Computed values

Crystal	Symmetry	Case	Functional	Remark	Result
L12 Pt3Ag	Pm-3m	(311) surface, 5.9 Å film	SOGGA	-	work function 5.10 eV
Zn4Ag4Au5	P-1	-	r2SCAN	-	lattice constant a 4.157 Å; lattice constant b 7.452 Å; lattice constant c 7.452 Å
Mg4CuO5	I4/mmm	-	PBEsol	-	volume 9.3 Å³/atom
SnAg2Au	I-4m2	-	r2SCAN+SOC	-	density of states within about 0.4 eV of the Fermi level 0.240 states/eV per atom
Ca3Ga2Ge2	Immm	(010) surface, 6.7 Å film	r2SCAN	-	surface energy 1.07 J/m2
rock-salt titanium nitride	-	Y on the Ti site (YTi), substitution level 1/16	PBEsol	doubtful	substitution energy 1.49 eV
VTiO4	Pmma	-	r2SCAN+rVV10	-	net moment 0.17 μB/atom
TaCr2MnO8	Cmmm	-	PBEsol	not the ground state	energy of formation -2.16 eV/atom